| compound | space group | case | functional | remark | result |
|---|---|---|---|---|---|
| a-Ga-Zn-O (cation ratio Ga:Zn = 1:2) | - | Zn atom (bonded to 4 O; 2.60 Å from the defect) at interstitial H (charge -1; as a hydroxyl; nearest metals Ga at 2.3 Å, Zn at 2.4 Å, Zn at 2.6 Å, Zn at 2.7 Å and Zn at 3.0 Å) | HSE06 on r2SCAN geometries | such values missed their lab check; a learned potential made the glass; metals trap two of the electrons, and in HSE06 such forms are almost never as stable as charge +1; includes a lasting rearrangement of the glass | ⁶⁷Zn quadrupole coupling C_Q (eQV_zz/h) -28.2 MHz |
| gas-phase reaction of Ga(CH₃)₃ with CH₃C(O)OH to form Ga(CH₃C(O)O)(CH₃)₂ by proton transfer and CH₄ elimination | - | - | transition-state theory with Eckart tunneling on r2SCAN-D4//ωB97X-D3(BJ) | the same calculation in ωB97M-V missed its lab check on rates; overstated, as the saddle lies below the reactants | log10(k∞/cm³ molecule⁻¹ s⁻¹) at 100 °C -9.5; log10(k∞/cm³ molecule⁻¹ s⁻¹) at 200 °C -9.9; log10(k∞/cm³ molecule⁻¹ s⁻¹) at 300 °C -10.6; log10(k∞/cm³ molecule⁻¹ s⁻¹) at 400 °C -11.1 |
| aqueous Sn-O scission with HF₂⁻ as the etching species (SnF₃-OSn(OH)₃ cluster for SnO₂) | - | 3 further explicit waters, etchant at 1 mol/L, a path on which the metal first binds the new group | LC-ωPBE-D3(BJ)/SMD//B3LYP-D4 | this method missed its lab check; includes the metal's uptake of water; the metal may hold too few waters; forms with a further bridge, which can be much lower, were left out | G_rel of the product complex (25 °C, reference: infinitely separated reactants) -196.2 kJ mol⁻¹ |
| rock-salt ZnO co-doped with 16.7 at.% Li and 16.7 at.% Al (cation basis) | - | stress-free, one quasi-random Zn32Li8Al8O48 cell | LDA | not checked against measurements | a lattice parameter 4.142 Å |
| Mg-doped rock-salt SrO (2 Mg replacing Sr in 16 formula units) | - | one quasi-random cell, stress-free, space group Cm, pseudocubic axes a ≤ b ≤ c | PBEsol on r2SCAN+rVV10 geometries | not checked against measurements | average Born effective charge of Mg along the a axis 2.18 e; average Born effective charge of Mg along the b axis 2.05 e; avg. Mg Born effective charge (BEC, cc component) 2.05 e; average Born effective charge of Sr along the a axis 2.45 e; average Born effective charge of Sr along the b axis 2.44 e; avg. Sr Born effective charge (BEC, cc component) 2.44 e |
| hydroxylated monoclinic HfO₂(-111) surface (2.3 terminal OH/nm², 2.3 bridging OH/nm²) | - | C atom (in C6H18N3Zr; bonded to 3 H and N; one of 6 alike) of reacted Zr(NMe2)4 (split into C6H18N3Zr (on Hf and O) and C2H7N (with H from the slab, with no bond to the surface)), coverage 0.76 per nm² | r2SCAN ΔSCF on r2SCAN+rVV10 geometries | not checked against measurements; other products may be lower | C 1s core-level binding-energy shift relative to C bonded to 3 H and N in gaseous Zr(NMe2)4, averaged over 8 such atoms -0.17 eV; initial-state part of the C 1s shift (relative to C bonded to 3 H and N in gaseous Zr(NMe2)4, a mean over 8 such atoms) 0.67 eV; screening contribution to the C 1s CLS vs. C bonded to 3 H and N in gas-phase tetrakis(dimethylamido)zirconium, mean of 8 such atoms -0.84 eV |
| Si(CH₃)₃(OH)(ads) on W(110) | - | - | rev-vdW-DF2 | - | shortest interfacial O–W bond, adsorbate O to surface W 2.21 Å; r_max(C–Si), adsorbate-internal bonds 1.87 Å; internal Si-O bond length of the adsorbate 1.73 Å |
| uncovered (0001) face of ruthenium | - | band of the antisymmetric deformation of CH3 bonded to N (the higher in wavenumber of 2 such; one mode per cell) at the reacting site after the step NMe2* → MeN=CH2* + H* (earlier: NMe2 is adsorbed alone), 1.0 nm² cell | r2SCAN+rVV10 | not checked against measurements; the product may have lower forms | IR intensity per cell from the dynamic dipole normal to the surface 3.7 km/mol |
| Al | Fm-3m | randomly placed Mg atoms on Al sites, 5.8 per 100 lattice sites, atoms at rest, averaged over directions | PBEsol + Kubo-Greenwood | - | residual electrical resistivity 2.4 μΩ-cm; specific residual resistivity of the defects ρ0/c 0.42 μΩ cm per % of sites |
| fluorite CaF₂ | - | O-on-F substitution complexed with a vacancy on the F sublattice, in its lowest form at each charge | DD-r2SCAN | not checked against measurements | (0/-) level relative to the valence band maximum 10.62 eV; ∂(ε(0/-1) − E_VBM)/∂P 30 meV/GPa; pressure coefficient of EC − ε(0/-1) 41 meV/GPa |
| amorphous Ga-Zn oxide (Ga:Zn = 1:1) | - | Zn atom (bonded to 4 O; 2.46 Å from the defect) at interstitial H (charge -1; as a hydroxyl; nearest metals Zn at 2.5 Å, Ga at 2.5 Å, Zn at 2.5 Å, Ga at 2.6 Å and Ga at 3.0 Å) | r²SCAN | such values missed their lab check; a learned potential made the glass; metals trap two of the electrons; includes a lasting rearrangement of the glass; the sign means little, as η is near 1 | ⁶⁷Zn quadrupole coupling C_Q (eQV_zz/h) 22.4 MHz; electric field gradient asymmetry parameter 0.94 |
| fluorinated MgO(111), with 13.1 F per nm² | - | reaction Mg* + 2 F* + SiCl4(g) → Mg vacancy + MgFCl(g) + SiFCl3(g) at a top Mg atom (originally bonded to 3 O and 3 F), 1.22 nm² cell | HSE06-D3(BJ)//r2SCAN+rVV10 | r2SCAN+rVV10 missed its lab check on which materials etch | ΔE_rxn per atom removed (overall reaction) 6.43 eV |